Calculated properties

formula; space group; case; functional; remark; result
perovskite-structured BaSnO3; -; (110) film at +2% biaxial strain, space group Ibam, pseudocubic axes a ≤ b, single domain at 0 K and fixed strain; DFT-PBEsol; "not checked against measurements; its symmetry isn't settled; the gap is narrow, which makes responses unsure"; "permittivity between fields of ±1 MV/cm (normal to the film) 20.4; polarization induced by 1 MV/cm (normal to the film) 1.72 μC/cm²; energy density stored at 1 MV/cm (normal to the film) 0.86 J/cm³"
gas-phase reaction SiMe2(OMe)2 + HF → SiMeF(OMe)2 + CH4; -; -; ωB97M(2)//PBE0-D3(BJ); -; reaction enthalpy at 298 K -156.4 kJ/mol
tetragonal HfH2; -; -; PBEsol + Boltzmann transport with electron-phonon scattering; the same calculation in r2SCAN missed its lab check; "phonon-limited resistivity at 295 K (along a) 11.7 μΩ cm; phonon-limited resistivity at 295 K (along c) 11.5 μΩ cm; phonon-limited resistivity at 295 K (from the conductivity's mean over directions) 11.6 μΩ cm; electron mean free path at 295 K, as ρλ over the phonon-limited resistivity 15.9 nm"
gaseous BMe2(O2CH); -; name: (formato)dimethylborane; PBE0-D3(BJ)//ωB97X-D3(BJ); "not checked against measurements; the ion is at best metastable"; "adiabatic electron affinity -0.13 eV; anion vertical detachment energy 1.19 eV"
perovskite-type SrTiO3/SrSnO3 superlattice with (111) interfaces; -; stress-free C2/m phase, 3/1 cation-plane repeat, referred to the pseudocubic cell with a ≤ b ≤ c; PBEsol on r2SCAN+rVV10 geometries; not checked against measurements; "mean Born effective charge of Sn along a 5.19 e; mean Born effective charge of Sn along b 5.20 e; mean Born effective charge of Sn along c 5.20 e; mean Born effective charge of O along a -2.96 e; mean Born effective charge of O along b -2.96 e; mean Born effective charge of O along c -2.96 e"
CH3CN on the Si-terminated (111) surface of CoSi2; -; -; r2SCAN+rVV10//rev-vdW-DF2; the same calculation in rev-vdW-DF2 missed its lab check; "adsorption energy (negative if bound) -1.50 eV; formation energy (against CH4(g), NH3(g) and H2(g)) 2.33 eV"
N_O defect in amorphous InGaZnO4; -; on the oxygen site formerly bound to gallium at 1.90 Å, zinc at 2.13 Å and indium at 2.18 and 2.25 Å, Fermi energy at the conduction band edge, with respect to ½N2 and ½O2; DFT-r2SCAN; "a learned potential made the glass; not checked against measurements, and a related check on crystals missed; one site in one model"; "formation energy (charge +1) 5.54 eV; formation energy (charge -1) 4.05 eV"
pair of neutral Li and Lu atoms in vacuum; -; lowest electronic state found, relative to the separated-atom limit; scalar-relativistic Hartree-Fock; not checked against measurements; "interaction energy (0.125 Å apart) 9023.0 eV; interaction energy (0.15 Å apart) 6458.3 eV; interaction energy (0.2 Å apart) 3579.3 eV; interaction energy (0.25 Å apart) 2158.9 eV; interaction energy (0.3 Å apart) 1398.6 eV; interaction energy (0.35 Å apart) 953.6 eV"
adsorbed CH3C(CH2)O on N/Ti-terminated TiN(100); -; -; optB88-vdW//rev-vdW-DF2; the same calculation in rev-vdW-DF2 missed its lab check; formation energy (against CH4(g), H2O(g) and H2(g)) 1.51 eV
gas-phase dissociative electron attachment e⁻ + SiHEt2 → SiEt2⁻ + H; -; -; r2SCAN-D4//ωB97X-D3(BJ); not checked against measurements; thermochemical threshold energy at 0 K 2.26 eV
bilayer of a-Al2O3 on top of a-InGa3Zn2O8; -; "O atom (bonded to 1 H at 0.97 Å, 1 Ga at 1.86 Å and 1 In at 2.31 Å; bonded to the added H; 3.8 Å into the amorphous InGa3Zn2O8 from the interface) at a Ga vacancy with added 2 H (charge -1; 2.4 Å into the amorphous InGa3Zn2O8 from the interface) in a stack"; DFT-HSE06; "one small model of the interface; includes a wider rearrangement of the stack"; intrinsic-atomic-orbital (IAO) charge of O (ground state) -0.78 e
gas-phase dissociative electron attachment e⁻ + AlEt → Al⁻ + C2H5; -; -; PBE0-D3(BJ)//ωB97X-D3(BJ); not checked against measurements; thermochemical threshold energy at 0 K 2.13 eV
4H-SiC; P63mc; Ti on Si's site next to a vacancy of Si, 4H polytype, charge -3, spin 1/2, on the hexagonal site of Si and the quasi-cubic site of Si, about C1 symmetry, nucleus: C with 3 Si at 1.83 Å, with the most spin; r2SCAN on HSE06 geometries; -; net spin on the atom (in its Voronoi cell) 0.673 electrons
monoclinic HfO2; -; B(i), charge +2, spin 1/2, about C1 symmetry, nucleus: B with 3 O at 1.44 to 1.48 Å and 3 Hf at 2.60 to 2.71 Å, part of the defect and with the most spin; DFT-HSE06; "this charge is never the stable one; the sign means little, as η is near 1"; "quadrupole coupling eQVzz/h of ¹¹B -0.33 MHz; field-gradient asymmetry η 0.95"
diamond (C); -; F(C), M_tot = 1 μ_B at q = +2, M_tot = 0 μ_B at q = +1; DFT-HSE06; may be a broken-symmetry spin state; "transition level above valence band (+2/+1) 0.20 eV; transition level below conduction band (+2/+1) 5.09 eV"
cassiterite (SnO2); -; V(O), charge +1, spin 1/2, about C2v symmetry, nucleus: Sn with 6 O at 2.05 to 2.12 Å, 3.71 Å from the atom with the most spin; DFT-HSE06; -; "net spin on the atom (in its Voronoi cell) 0.013 electrons; net s spin on the atom (in its PAW sphere) 0.012 electrons; net p spin on the atom (in its PAW sphere) 0.005 electrons; net d spin on the atom (in its PAW sphere) 0.004 electrons; net f spin on the atom (in its PAW sphere) 0.001 electrons"
amorphous In-Ga-Zn-O (In:Ga:Zn = 1:4:1); -; "Ga atom (bonded to 4 O; 3.66 Å from the defect) at an O vacancy (charge 0; the missing O was bonded to 1 In and 1 Ga; nearest metals Ga at 1.6 Å, In at 1.7 Å, Ga at 2.8 Å, Zn at 3.0 Å and Ga at 3.7 Å)"; DFT-r2SCAN; "not checked against measurements; a learned potential made the glass; with the core hole its sign may differ"; "initial-state Ga 1s binding-energy shift (relative to its element's mean in the defect-free film) -0.18 eV; initial-state Ga 1s binding-energy shift (relative to the same atom without the defect) -0.17 eV"
gas-phase reaction SiF3(NEtMe) → SiF2(NEtMe) + F; -; -; a collision-limit estimate on r2SCAN-D4//PBE0-D3(BJ); not checked against measurements; "log10 of an upper bound on the high-pressure rate constant in s⁻¹ (200 °C) -55.1; log10 of an upper bound on the high-pressure rate constant in s⁻¹ (300 °C) -42.4; log10 of an upper bound on the high-pressure rate constant in s⁻¹ (400 °C) -33.5"
CH3I adsorbed on Al-terminated θ-CuAl2(001); -; -; rev-vdW-DF2; this method missed its lab check; "adsorption energy (negative if bound) -0.53 eV; formation energy (against CH4(g), HI(g) and H2(g)) 0.13 eV"
Zr-O bond scission by aqueous OH⁻ in Zr(OH)3-OSi(OH)3 (a model cluster for Zr silicate); -; hydrolysis in 1 M etchant with 3 extra explicit solvent waters; LC-ωPBE-D3(BJ)/SMD//B3LYP-D4; "this method missed its lab check; the change with temperature is unreliable; the metal has fewer neighbors than in many solids, so may react far more easily than its film; the metal may hold too few waters; ωB97M-V's barriers on metals are below measured ones; forms with a further bridge, which can be much lower, were left out"; log10 of the Eyring rate per bond in s⁻¹ (80 °C, 1 mol/L of etchant) 5.7
the reaction SiBrI2* → SiBrI* + I* on Si-terminated Mo3Si(110); -; -; r2SCAN+rVV10//rev-vdW-DF2; the same calculation in rev-vdW-DF2 missed its lab check; activation barrier from the adsorbed reactant 0.19 eV
EI fragmentation pathway CF + e⁻ → C⁺ + F + 2e⁻ (gas phase); -; -; B2GP-PLYP-D3(BJ)//ωB97X-D3(BJ); not checked against measurements; thermochemical threshold energy at 0 K 16.91 eV
the gas-phase ion-pair formation e⁻ + Rh(MeCp)(C4H6) → Rh(C4H6)⁺ + MeCp⁻ + e⁻; -; ligand: butadiene; PBE0-D3(BJ)//ωB97X-D3(BJ); not checked against measurements; thermochemical threshold energy at 0 K 8.93 eV
Al(N(CH3)3)* → Al* + N(CH3)3* on the Cu(111) surface; -; -; harmonic transition-state theory on optB88-vdW//rev-vdW-DF2; the same calculation in rev-vdW-DF2 missed its lab check on barriers; "log10 of the forward rate constant in s⁻¹ (200 °C) 5.9; log10 of the forward rate constant in s⁻¹ (300 °C) 7.2; log10 of the forward rate constant in s⁻¹ (400 °C) 8.1; log10 of the backward rate constant in s⁻¹ (300 °C, per site at unit coverages) 10.0"